At the r2SCAN level, Y2Ni16Al in R3m, no. 160 shows a B0 of 172 GPa.